Relaxed structures from a DFT study of interstitial H near the interface of Si3N4 on the polar faces of GaN

They can include metastable forms and reference structures, such as a clean host or a free molecule. Learned potentials proposed many of the starting structures, and made any amorphous part.

A periodic cell (Ga150H43N292Si100, charge +1), relaxed in HSE06:
585
Lattice="11.0371 11.4701 0 -11.9201 11.4701 0 -0.2932 -0.2245 23.9293" pbc="T T T"
H -4.241 10.295 0.021
H 7.247 10.288 0.03
N -1.759 12.701 0.442
N 9.721 12.701 0.447
N 0.031 6.629 0.538
N -0.412 18.1 0.541
N -2.295 4.405 0.683
N -2.736 15.875 0.686
N 0.764 3.566 0.834
N 2.169 8.855 0.838
N -0.939 9.634 0.786
N -7.175 11.089 0.775
N 4.304 11.088 0.778
N -4.926 13.436 0.821
N 6.554 13.433 0.818
N -8.08 14.184 0.838
N 3.399 14.184 0.836
N 0.321 15.036 0.834
N -5.788 16.451 0.765
N 5.69 16.45 0.76
N 1.724 20.328 0.838
N -1.383 21.105 0.794
N 3.058 5.775 0.89
N -3.174 7.356 0.927
N -6.214 8.079 0.898
N 5.268 8.077 0.907
N -10.234 11.902 0.863
N 1.247 11.9 0.857
N 2.615 17.248 0.883
N -3.615 18.826 0.935
N -4.062 10.401 1.007
N 7.418 10.398 1.017
Ga -1.344 7.838 1.347
Ga -2.248 10.969 1.311
Ga 9.231 10.971 1.323
Ga -3.18 13.969 1.251
Ga 8.299 13.969 1.252
Ga 0.404 1.681 1.361
Ga -0.527 4.874 1.413
Ga 4.755 6.261 1.422
Ga 1.781 7.028 1.367
Ga 0.841 10.18 1.39
Ga -5.391 11.739 1.447
Ga -0.036 13.149 1.353
Ga -6.229 14.644 1.41
Ga 5.251 14.643 1.407
Ga -0.967 16.345 1.414
Ga 4.312 17.731 1.414
Ga 1.34 18.5 1.366
Ga -1.786 19.31 1.353
Ga 0.398 21.652 1.397
Ga 2.583 4.081 1.468
Ga -3.633 5.561 1.455
Ga -7.562 9.338 1.492
Ga 3.918 9.337 1.496
Ga 6.089 11.738 1.451
Ga -8.544 12.371 1.453
Ga 2.935 12.371 1.452
Ga 2.143 15.553 1.462
Ga -4.074 17.03 1.461
Ga -4.48 8.613 1.56
Ga 7 8.612 1.572
N 0.353 1.74 3.339
N -0.512 4.83 3.335
N -1.374 7.843 3.311
N -2.26 10.933 3.293
N 9.218 10.934 3.306
N -0.086 13.208 3.331
N -3.123 13.972 3.272
N 8.357 13.973 3.271
N -0.952 16.301 3.338
N -1.818 19.314 3.318
N 2.569 3.998 3.412
N -3.604 5.547 3.376
N 4.817 6.314 3.395
N 1.69 7.087 3.356
N -7.571 9.363 3.412
N 3.911 9.361 3.417
N 0.814 10.119 3.364
N -5.389 11.662 3.401
N 6.092 11.661 3.406
N -8.446 12.416 3.407
N 3.035 12.415 3.404
N -6.269 14.731 3.373
N 5.213 14.73 3.368
N 2.131 15.469 3.405
N -4.045 17.016 3.385
N 4.374 17.786 3.385
N 1.249 18.559 3.353
N 0.369 21.59 3.37
N -4.477 8.61 3.464
N 7.003 8.608 3.477
Ga -4.912 13.463 3.949
Ga 0.8 3.507 3.996
Ga -2.268 4.266 3.978
Ga 3.023 5.803 3.98
Ga -0.054 6.598 4.013
Ga -3.128 7.332 4.013
Ga 2.121 8.859 4.02
Ga -0.949 9.642 3.971
Ga -4.024 10.424 4.003
Ga 7.455 10.424 4.014
Ga -10.24 11.919 3.984
Ga 1.242 11.918 3.978
Ga -1.826 12.7 3.98
Ga 9.649 12.705 3.992
Ga 6.572 13.464 3.953
Ga -8.02 14.201 4.029
Ga 3.462 14.201 4.023
Ga 0.365 14.974 3.986
Ga -2.708 15.734 3.979
Ga -5.818 16.497 4.025
Ga 5.661 16.498 4.017
Ga 2.583 17.275 3.975
Ga -0.494 18.073 4.014
Ga -3.569 18.8 4.024
Ga 1.68 20.33 4.022
Ga -1.392 21.112 3.982
Ga -6.251 8.082 4.055
Ga 5.229 8.08 4.066
Ga -7.136 11.154 4.055
Ga 4.344 11.155 4.056
N -2.265 4.271 5.932
N -0.951 9.64 5.932
N -1.822 12.68 5.945
N -4.921 13.451 5.926
N 6.567 13.452 5.928
N 0.376 14.97 5.941
N -2.701 15.736 5.939
N 2.579 17.273 5.944
N -1.397 21.106 5.947
N -1.388 1.217 5.957
N 0.806 3.506 5.953
N 3.022 5.8 5.952
N -0.069 6.577 5.961
N -3.138 7.34 5.955
N -6.254 8.093 5.991
N 5.227 8.089 6.005
N -9.35 8.871 5.972
N 2.13 8.87 5.97
N -4.026 10.41 5.957
N 7.452 10.405 5.97
N -7.139 11.154 6
N 4.343 11.154 6.001
N -10.236 11.922 5.961
N 1.248 11.921 5.956
N -8.018 14.208 5.983
N 3.464 14.207 5.975
N -5.804 16.498 5.973
N 5.673 16.5 5.96
N -0.509 18.056 5.962
N -3.58 18.804 5.972
Ga 0.377 1.726 6.619
Ga -2.716 2.489 6.581
Ga 2.572 4.017 6.593
Ga -0.502 4.784 6.587
Ga -3.596 5.549 6.56
Ga 4.781 6.293 6.604
Ga 1.707 7.082 6.586
Ga -1.379 7.872 6.595
Ga -4.477 8.62 6.572
Ga 7.004 8.617 6.588
Ga -7.586 9.366 6.61
Ga 3.892 9.368 6.611
Ga -10.673 10.145 6.619
Ga 0.807 10.146 6.612
Ga -2.263 10.901 6.602
Ga 9.215 10.907 6.61
Ga -5.364 11.671 6.593
Ga 6.116 11.677 6.594
Ga -8.478 12.429 6.619
Ga 3.005 12.432 6.615
Ga -0.06 13.195 6.61
Ga -3.159 13.939 6.554
Ga -6.249 14.709 6.594
Ga 5.234 14.71 6.585
Ga 2.142 15.489 6.589
Ga -0.921 16.256 6.56
Ga -4.035 17.013 6.566
Ga 4.342 17.766 6.594
Ga 1.272 18.552 6.59
Ga -1.824 19.339 6.615
N -2.72 2.493 8.536
N -0.49 4.785 8.541
N -3.601 5.562 8.498
N -6.692 6.287 8.543
N 1.709 7.086 8.53
N -1.376 7.898 8.546
N -4.487 8.624 8.518
N 6.998 8.611 8.544
N -3.163 13.928 8.508
N 5.229 14.705 8.539
N 2.148 15.485 8.55
N -0.893 16.254 8.51
N -4.023 17 8.523
N 1.272 18.554 8.536
N 0.385 1.722 8.595
N 2.571 4.01 8.555
N 4.789 6.279 8.563
N -7.592 9.353 8.551
N 3.888 9.354 8.555
N -10.673 10.138 8.594
N 0.813 10.143 8.586
N -2.266 10.896 8.566
N 9.213 10.903 8.574
N -5.377 11.659 8.559
N 6.104 11.662 8.56
N -8.48 12.43 8.578
N 3.005 12.432 8.574
N -0.052 13.191 8.589
N -6.255 14.708 8.557
N -1.832 19.355 8.579
Ga -2.664 15.713 9.011
Ga -2.278 4.298 9.124
Ga -0.064 6.596 9.132
Ga -3.15 7.351 9.116
Ga -6.248 8.079 9.137
Ga 5.225 8.08 9.138
Ga -0.494 18.062 9.135
Ga -1.395 1.224 9.191
Ga 0.825 3.507 9.236
Ga -5.352 5.016 9.152
Ga 2.994 5.792 9.179
Ga -9.349 8.855 9.219
Ga 2.127 8.855 9.214
Ga -4.039 10.391 9.183
Ga 7.442 10.4 9.176
Ga -7.165 11.135 9.173
Ga 4.318 11.14 9.173
Ga -1.829 12.677 9.182
Ga -4.931 13.44 9.176
Ga 6.552 13.449 9.182
Ga -8.032 14.213 9.213
Ga 3.464 14.216 9.209
Ga 0.414 14.972 9.223
Ga -5.784 16.482 9.167
Ga 2.574 17.267 9.194
Ga -3.602 18.789 9.153
Ga -0.935 9.668 9.276
Ga -10.222 11.904 9.278
Ga 1.267 11.905 9.273
Ga -1.383 21.139 9.288
N -2.287 4.339 11.049
N -3.145 7.377 11.032
N -2.554 15.682 10.952
N -1.419 1.241 11.133
N -5.341 4.986 11.105
N 2.936 5.794 11.131
N -0.083 6.633 11.052
N -6.239 8.046 11.076
N 5.229 8.047 11.086
N -7.204 11.088 11.112
N 4.28 11.092 11.114
N -1.856 12.703 11.128
N -5.844 16.459 11.138
H -3.162 16.479 11.066
N 2.562 17.271 11.143
N -0.51 18.097 11.062
N -3.637 18.811 11.089
N 0.816 3.521 11.236
N -9.34 8.83 11.179
N 2.136 8.83 11.176
N -4.054 10.394 11.156
N 7.426 10.427 11.154
N -4.936 13.437 11.151
N 6.553 13.44 11.151
N -8.041 14.22 11.172
N 3.467 14.221 11.165
N 0.426 14.978 11.228
N -0.928 9.736 11.314
N -10.217 11.883 11.259
N 1.276 11.889 11.256
N -1.389 21.189 11.325
Ga -0.529 4.864 11.65
Ga -2.705 2.566 11.696
Ga -3.612 5.622 11.714
Ga -6.682 6.252 11.706
Ga 4.666 6.272 11.69
Ga -1.404 7.893 11.731
Ga -4.488 8.584 11.703
Ga 6.972 8.668 11.691
Ga -7.553 9.277 11.747
Ga 3.911 9.294 11.747
Ga -5.451 11.619 11.715
Ga 6.025 11.654 11.72
Ga -3.158 13.989 11.701
Ga -0.866 16.322 11.665
Ga -1.851 19.341 11.746
Ga 0.346 1.706 11.846
Ga 1.63 7.063 11.815
Ga -0.082 13.17 11.84
Ga -6.281 14.661 11.788
Ga 5.23 14.693 11.772
Ga 1.237 18.524 11.816
Ga 2.581 4.036 11.924
Ga -2.351 10.989 11.857
Ga 9.132 11.008 11.871
Ga -8.446 12.417 11.859
Ga 3.045 12.434 11.858
Ga 2.191 15.515 11.921
Ga -10.562 10.093 12.011
Ga 0.92 10.103 12.004
Ga -4.571 17.446 12.099
H 0.21 1.514 13.39
H -8.19 12.576 13.44
H 3.294 12.583 13.442
H -0.239 12.995 13.383
N -2.532 2.953 13.547
N -2.992 14.426 13.538
N -0.686 5.198 13.583
N -3.398 5.772 13.63
N -6.462 6.096 13.601
N 5.071 6.078 13.57
N -1.491 7.814 13.628
N 6.989 8.218 13.566
N -4.5 8.278 13.594
N -5.811 11.484 13.551
N 5.67 11.492 13.555
N -1.124 16.661 13.583
N -1.915 19.281 13.643
N 1.389 7.129 13.739
N -7.426 8.675 13.742
N 4.055 8.662 13.743
N 0.959 18.595 13.741
N 2.954 4.297 13.796
N 2.514 15.748 13.799
N -3.831 17.257 13.771
N -2.893 11.473 13.935
N 8.585 11.472 13.944
N -6.344 14.593 13.871
N 5.137 14.602 13.872
H -0.02 4.535 14.006
N -9.923 9.807 13.962
N 1.569 9.812 13.957
H -0.466 15.995 14.027
Si -2.326 4.574 14.077
H -7.218 9.608 14.126
H 4.258 9.593 14.134
H -5.371 14.834 14.091
H 6.107 14.854 14.09
Si -2.746 16.026 14.094
Si -3.085 7.413 14.151
Si -5.987 7.605 14.194
Si 5.487 7.604 14.203
Si -3.486 18.924 14.216
Si -0.231 6.833 14.266
Si -0.65 18.301 14.277
Si -7.364 16.102 14.359
Si 4.115 16.117 14.361
H 0.461 2.656 14.463
Si 2.371 8.333 14.486
H -2.153 10.979 14.482
H 9.323 10.983 14.499
H 0.027 14.119 14.469
Si 1.94 19.807 14.486
Si -4.516 11.178 14.622
Si 6.961 11.204 14.633
Si -6.311 12.798 14.593
Si 5.164 12.817 14.591
Si -3.078 13.186 14.713
Si 8.404 13.198 14.718
N 0.56 3.405 15.15
N 0.122 14.872 15.152
Si 2.179 3.919 15.271
Si -10.58 10.597 15.259
Si 0.902 10.594 15.254
N -4.656 12.846 15.285
N 6.823 12.858 15.293
Si 1.745 15.384 15.271
N -10.395 12.275 15.507
N 1.085 12.271 15.506
N -2.269 4.323 15.741
N -0.8 10.64 15.673
N -1.244 22.118 15.687
N -8.548 14.216 15.837
N 2.93 14.211 15.845
N -2.692 15.775 15.753
N -1.367 1.841 15.906
N -5.788 7.648 15.904
N 5.701 7.65 15.905
N -3.015 7.853 15.857
N -4.889 10.175 15.926
N 6.582 10.177 15.919
N -7.259 11.938 15.904
N 4.219 11.939 15.904
N -1.804 13.303 15.894
N -3.438 19.378 15.887
N -0.394 6.784 16.013
N -0.835 18.252 16.02
N -7.217 16.307 16.083
N 4.26 16.301 16.091
Si -0.857 3.464 16.17
N -8.675 8.042 16.173
N 2.808 8.037 16.168
Si -1.283 14.918 16.184
Si -0.093 0.806 16.287
Si -0.535 12.264 16.279
Si -8.896 12.654 16.277
Si 2.581 12.651 16.28
H -2.438 5.104 16.359
N 1.95 5.259 16.402
Si -4.444 8.586 16.439
H -2.864 16.56 16.364
N 1.509 16.726 16.402
Si 7.032 8.605 16.459
Si -1.677 7.579 16.898
Si -7.102 7.928 16.902
Si 4.378 7.929 16.903
N -10.184 10.032 16.897
N 1.29 10.021 16.891
Si -6.204 10.866 16.922
Si 5.269 10.871 16.921
Si -2.099 19.063 16.922
Si -7.385 14.812 16.981
Si 4.092 14.811 16.986
H -5.503 13.523 17.067
H 5.975 13.525 17.072
Si 3.443 5.397 17.205
Si 0.491 5.752 17.155
Si 3.003 16.865 17.207
Si 0.055 17.217 17.163
Si -0.362 10.191 17.296
Si -0.796 21.675 17.309
N -7.232 9.578 17.522
N 4.245 9.577 17.517
N -0.406 4.215 17.612
Si -8.965 9.165 17.602
Si 2.511 9.161 17.601
N -0.84 15.679 17.621
N -6.232 13.826 17.715
N 5.243 13.823 17.72
H -4.666 6.051 17.843
H -5.102 17.524 17.845
N -1.178 8.91 17.935
N -9.327 12.834 17.92
N 2.144 12.828 17.923
N -0.137 0.32 18.008
N -0.584 11.78 17.998
N -1.6 20.389 17.953
N -2.077 6.428 18.09
N 4.069 6.699 18.1
N -2.515 17.903 18.096
N 3.621 18.17 18.102
N 3.501 4.005 18.198
N -4.396 8.77 18.151
N 7.078 8.775 18.163
N -5.077 11.592 18.173
N 6.4 11.59 18.175
N 3.056 15.473 18.203
H -9.866 12.09 18.336
H 1.6 12.087 18.336
N 0.604 6.749 18.585
N 0.164 18.217 18.59
H -3.188 13.617 18.707
H 8.289 13.618 18.709
Si -3.548 5.991 18.8
Si -3.986 17.464 18.805
Si -4.111 10.363 18.877
Si 7.367 10.368 18.888
Si -9.239 14.201 18.94
Si 2.238 14.197 18.941
N -1.823 2.212 19.12
Si -1.414 3.892 19.05
N -2.262 13.679 19.115
Si -1.852 15.36 19.057
Si -6.022 12.75 19.153
Si 5.453 12.749 19.156
N -3.119 4.427 19.341
N -9.369 8.848 19.334
N 2.113 8.845 19.332
N -3.558 15.899 19.344
Si -1.109 0.689 19.424
Si -0.909 6.513 19.376
Si -1.551 12.153 19.418
Si -1.347 17.984 19.386
N -2.5 10.673 19.493
N 8.981 10.677 19.499
Si -1.371 9.296 19.636
Si -4.974 8.125 19.717
Si 6.504 8.127 19.728
Si -1.807 20.772 19.651
Si 4.28 6.277 19.826
Si 3.839 17.747 19.825
Si 1.604 7.265 19.936
Si 1.166 18.736 19.939
N 1.313 3.032 19.969
N -6.939 11.4 19.952
N 4.539 11.395 19.954
N 0.872 14.501 19.973
N -0.542 4.978 20.074
N -8.087 13.757 20.109
N 3.393 13.751 20.107
N -0.982 16.447 20.08
N -3.979 6.86 20.248
N -6.49 16.373 20.177
N 4.988 16.371 20.176
N 2.567 5.862 20.266
N -1.582 7.774 20.316
N -6.581 7.925 20.268
N 4.897 7.925 20.271
N -4.836 9.753 20.315
N 6.644 9.755 20.324
N 2.127 17.331 20.271
N -4.419 18.331 20.252
N -2.023 19.246 20.323
Si -4.364 4.045 20.439
N 5.963 13.949 20.364
N -5.515 13.951 20.362
Si -4.805 15.517 20.441
N -9.776 11.792 20.499
N 1.701 11.789 20.502
Si 1.131 4.658 20.613
N -0.024 9.89 20.58
Si -9.756 10.065 20.577
Si 1.721 10.063 20.573
Si 0.693 16.128 20.617
N -0.464 21.362 20.599
Si -6.692 9.739 20.8
Si 4.784 9.739 20.805
Si -8.142 12.199 20.799
Si 3.335 12.195 20.801
Si -7.017 14.833 20.758
Si 4.46 14.831 20.756
N -0.483 0.936 21.139
Si 1.137 1.602 21.053
H -0.382 10.701 21.098
N -0.926 12.405 21.135
Si 0.693 13.07 21.054
H -0.818 22.177 21.113
Si -2.785 7.371 21.469
N 0.697 7.36 21.545
H 0.151 8.219 21.495
Si -3.226 18.842 21.476
N 0.256 18.829 21.548
H -0.286 19.691 21.502
N -8.335 9.888 21.666
N 3.141 9.887 21.668
Si -4.213 10.091 21.913
Si 7.264 10.092 21.923
N -3.547 11.748 22.148
N -4.114 4.301 22.175
N 7.932 11.748 22.156
N -4.555 15.772 22.177
N 0.776 4.828 22.321
N -3.277 8.741 22.32
N 8.2 8.741 22.327
N 0.335 16.298 22.324
N -1.932 6.024 22.359
N -5.945 10.148 22.398
N 5.531 10.145 22.404
N -7.401 15.1 22.414
N 4.076 15.099 22.412
N -2.374 17.494 22.363
Si -1.668 1.256 22.509
N 1.679 2.301 22.538
N -1.354 3.03 22.526
H -4.351 12.292 22.477
H 7.13 12.293 22.487
N -7.843 12.407 22.473
N 3.634 12.405 22.475
Si -2.111 12.725 22.503
N 1.236 13.769 22.539
N -1.797 14.501 22.524
H -5.991 6.114 22.562
H 5.489 6.115 22.566
Si -0.167 6.232 22.642
Si -0.608 17.702 22.645
Si -2.508 4.394 22.838
Si -2.949 15.864 22.84
Si -6.133 16.188 22.943
Si 5.345 16.188 22.939
Si 0.382 3.351 23.042
Si -7.422 10.827 22.954
Si 4.053 10.826 22.958
Si -8.491 13.873 23.046
Si 2.987 13.872 23.045
Si -0.061 14.82 23.042
H 1.933 8.632 23.748
H -1.301 9.392 23.697
H 1.484 20.107 23.748
H -1.745 20.865 23.705
H -3.518 7.29 23.847
H -6.467 7.907 23.81
H 5.017 7.905 23.819
H -3.962 18.76 23.855
